Computed values

low-cristobalite SiO2(101) with 4.9 single silanol groups per square nanometre, reaction O-H* + SiMe3(OEt) → O-SiMe2(OEt)* + CH4 (first ligand exchange), slab model with a 1.63 nm² lateral cell by RPBE//r²SCAN+rVV10 (remark: r2SCAN+rVV10 missed its lab check on barriers) => activation barrier (from the adsorbed state) 2.14 eV, transition-state energy (relative to the separated reactants) 2.17 eV, reverse barrier (from the adsorbed products) 3.20 eV, overall barrier (largest rise from any state to a later one, desorption included) 2.17 eV
adsorbate-free Si(100)-p(2×2) with tilted Si–Si dimers, etch step CH2F2(g) → CH2F (on 1 Si) + F (on 1 Si) (CH2F2 breaking its C-F bond), simulation box with 1.18 nm² in-plane area by rev-vdW-DF2//r²SCAN+rVV10 (remark: not checked against measurements) => activation barrier (from the adsorbed state) 0.22 eV, transition-state energy (relative to the separated reactants) -0.02 eV, reverse barrier 2.83 eV, overall barrier (largest rise from any state to a later one) 0.22 eV